Simulation summary

| Crystal | Case | Method | Remark | Result |
|---|---|---|---|---|
| an O vacancy near the interface of Al2O3 on Al0.25Ga0.75N(0001) | 1.7 Å into the amorphous Al2O3 from interface 2, the N face, (000-1), of Al0.25Ga0.75N against Al2O3, at a site bonded to 3 Al | TASK | one site in one model; a metastable level in HSE06; a lower structure may be missing; the same calculation in HSE06 missed its lab check | transition level above valence band of Al0.25Ga0.75N (+2/+1) 2.90 eV |
| vacant N site near the interface of Si3N4 on both polar faces of Al0.25Ga0.75N | in Al0.25Ga0.75N, 0.8 Å from interface 2 (Al0.25Ga0.75N (000-1), N face, against Si3N4), 3 Ga + 1 Si neighbours | TASK | one site in one model; a metastable level in HSE06; the same calculation in HSE06 missed its lab check | transition level above valence band of Al0.25Ga0.75N (+3/+2) 0.56 eV |